Formula & Symmetry & Functional & Remark & Result & experiment \\
\hline
Y$_3$As$_2$Se & Immm & r2SCAN & - & lowest principal value of ρ$_e$-ph at 300 K from the r2SCAN functional 16.31 micro-ohm cm & - \\
Sr$_2$Cu$_2$ZrS$_5$ & C2/m & r²SCAN with independent particles and HSE06's gap, where absorption reaches 1 per μm & by direct transitions alone, 0.26 eV above the indirect gap & E(α = 1 μm⁻¹) 1.13 eV & - \\
In3Te2 & R-3m & r2SCAN & - & lowest principal value of ρ$_e$-ph at 300 K from the r2SCAN functional 27.07 micro-ohm cm; ρ$_{max}$/ρ$_{min}$ over crystal directions in r2SCAN 1.80; electrical resistivity due to phonon scattering at 77 K, calculated with Ziman's formula and the r2SCAN functional 7.02 micro-ohm cm; phonon-limited temperature coefficient of resistivity α (r2SCAN, 300 K) 0.341 % per K; electron transport lifetime τ$_{tr}$ at 300 K (Drude model, r2SCAN) 8.0 fs; ħω_p (r²SCAN) 4.38 eV & - \\
NaLiMgS$_2$ & P3m1 & r2SCAN & - & density 2.01 g/cm³; E$_{compound}$ − E$_{competing}$ phases -13 meV atom⁻¹ & - \\
KCuZrSe$_3$(130) surface & Cmcm & r2SCAN & - & surface formation energy 0.38 J/m^2 & - \\
Ba8ZrNb19O36 & P4/mmm & r2SCAN & - & bandwidth of hyperbolic dispersion 0.41 eV; CIELAB chroma C*$_{ab}$ 14; CIELAB L* 65; CIELAB red–green component -2; CIE b* 14; lowest of the three principal plasma energies 0.49 eV & - \\
Ge$_2$Te$_3$ & R-3 & rev-vdW-DF2 & - & density 5.35 g/cm³; E$_{compound}$ − E$_{competing}$ phases 101 meV atom⁻¹ & - \\
In$_5$SnSb$_3$Te & C222$_1$ & r²SCAN+rVV10 & - & density 5.60 g/cm³; E$_{compound}$ − E$_{competing}$ phases 9 meV atom⁻¹; cohesive energy 2.96 eV/atom & - \\
Ti2NbBi & P42/mmc & r2SCAN & - & largest local moment 0.63 μ_B; J$_s$ 0.28 T; magnitude of the spin polarisation of the Fermi-level density of states 38 %; magnetic energy difference ΔE = E$_{other}$ − E$_{FM}$ (lowest-energy other order) 14 meV per magnetic atom & - \\
Sr2NiSi & P21/m & r2SCAN & - & bandwidth of hyperbolic dispersion 0.49 eV; CIELAB chroma C*$_{ab}$ 4; CIELAB L* 66.8; CIELAB red–green component -3; CIE b* 1; lowest of the three principal plasma energies 0.93 eV & - \\
MgSiO$_3$ ilmenite & - & r2SCAN & - & formation energy from the elements -2.96 eV/atom & formation enthalpy -1486.6 kJ/mol, or -3.0815 eV/atom (ilmenite, 298 K) \\
Ba5Bi2O2 & C2/m & HSE06 & - & computed minimum direct energy gap 0.25 eV & - \\